DFT results

1. Ni diffusion along the coincidence-site-lattice interface between Rh(111) and β-Si₃N₄(0001), surface cell ratio 25:3, misorientation 30°, ε1 = 2% and ε2 = 2% in Si₃N₄: r²SCAN (remark: this method missed its lab check; an idealized interface) ΔE_sub of Ni relative to the most stable Ni state there 0.00 eV, substitutional nickel–rhodium vacancy pair energy relative to the most stable nickel state there 0.69 eV, relative energy of the Ni interstitial or interstitialcy, referenced to the most stable Ni state there 0.69 eV